{"formula": "CsKCdPb", "sg": "Ama2", "case": "barium incorporated on the potassium sublattice (BaK), 25% Ba", "xc": "LDA", "remark": "doubtful", "total spin moment per cell [Bohr magnetons]": 0.000, "largest single-site spin moment (m_max) [Bohr magnetons]": 0.000}
{"formula": "Zn4Se3Te", "sg": "Amm2", "case": "neutral missing selenium atom (VSe) (site 2 of 2), 32-atom cell", "xc": "r2SCAN", "calculated largest energy gap near the Fermi level [eV]": 1.653, "calculated electronic gap between occupied and empty levels [eV]": 1.653}
{"formula": "Cs3BP2", "sg": "C2/c", "case": "tin incorporated on the phosphorus sublattice (SnP), 1 in 8", "xc": "RS-DDH", "remark": "doubtful", "calculated largest energy gap near the Fermi level [eV]": 1.301}
{"formula": "Al4GaP2As3", "sg": "Cm", "xc": "WC", "remark": "doubtful: it includes the strain energy of another functional's geometry", "mixing energy relative to Al5P2As3 and Ga5P2As3 in the Imm2 structure [meV atom⁻¹]": -0.55}